According to EAM (force field), PdPt5 (C2/m) (uniaxial strain ∥ [010]: -2.25%) has a volume of 14.9 Å³/atom.
At the vdW-DF-cx level, SnSb2Te4 (R-3m) shows a calculated band gap of 0.23 eV.